First-principles data

Within PBEsol on r2SCAN+rVV10 geometries, a substrate-free film of 7 cation planes cut parallel to (100) from a halite-type MgO crystal (Fm-3m) (unpassivated slab, 3×3 in-plane supercell, 1 Be in place of Mg per 79 Å², dopants in the outermost cation plane) (remark: the same calculation in r2SCAN+rVV10 missed its lab check) is found to have a segregation energy from the film's middle (negative if favorable) of -0.160 eV per Be.